Hf2CSn (R3m), (11-20) surface, 8.2 Å film by r²SCAN → DOS near EF (about ±0.2 eV) 0.443 states/eV per atom
tetragonal samarium rhodium germanide (SmRh2Ge2) (I4/mmm), (100) surface plane, 4.1 Å slab by HSE → calculated band gap Eg 0.00 eV
trigonal rubidium scandium mercury bromide (RbScHgBr6) (P312), (11-20) surface plane, 10.6 Å slab by GGA-PBEsol → E_vac − E_CBM 4.79 eV
orthorhombic scandium aluminum bismuth nitride (Sc4AlBiN2) (Amm2) by HSE → calculated band gap Eg 0.00 eV
orthorhombic Mg8Sb3AsN2 (Amm2) by vdW-DF3-opt2 (remark: doubtful: it includes the strain energy of another functional's geometry) → Mg4Sb2N–Mg4As2N mixing energy (I4/mmm endmembers as reference) 10.05 meV per atom
tetragonal CaY4Pt5 intermetallic (P4/mmm), (101) surface plane, 6.8 Å slab by HSE → work function φ 3.52 eV
Fe2Pt2Ni5 intermetallic, film, in (100) orientation,, thickness ≈ 12 Å, indices referred to the ordered cell, Mn substituted for the outermost Ni by HISS → DOS near EF (about ±0.2 eV) 0.280 states/eV per atom, spin polarisation in the vicinity of the Fermi level -18.09 %, largest single-site spin moment (m_max) 4.221 Bohr magnetons
InGaZnO4 (R3m), Mg substituting for Ga, 1 in 4 by mBEEF → calculated largest eigenvalue gap in the neighborhood of the Fermi level 2.197 eV, calculated energy of the lowest unoccupied state relative to the highest occupied state 0.000 eV [experimental value: undoped InGaZnO4 (R-3m): band gap 3.5 eV (single crystal)]
TaMoW2B2 (Cmmm) by PBEsol+DMFT → maximum PM-phase persistent d-shell moment 0.063 Bohr magnetons, largest equal-time local magnetic moment of any d shell 1.721 Bohr magnetons, quasiparticle mass enhancement 1/Z 1.032
Y6Ru5Ag (Immm), (001) surface, 7.2 Å film by r2SCAN+D3(BJ)+SOC (remark: doubtful: it includes the strain energy of another functional's geometry) → γ_surf 2.06 J/m²
tetragonal yttrium iron carbide (YFeC) (P4_2/mmc), point defect Sr(Y), 1 in every 8 substituted by r2SCAN+rVV10 (remark: doubtful) → M_tot per cell 14.24 Bohr magnetons
monoclinic tantalum nickel telluride (TaNi2Te3) (P2_1/m), isolated sheet, 1 ML by HISS → calculated band gap Eg 0.00 eV